Calculated properties

formula & symmetry & case & method & remark & activation energy of diffusion at a fixed vacancy concentration [eV] \\
\hline
TaSi$_2$ & P6$_2$22, No. 180 & vacancy-mediated migration of Ir, on Si's site, paired with a vacancy of Si & PBEsol on r2SCAN geometries & the same calculation in r2SCAN missed its lab check & 0.66 \\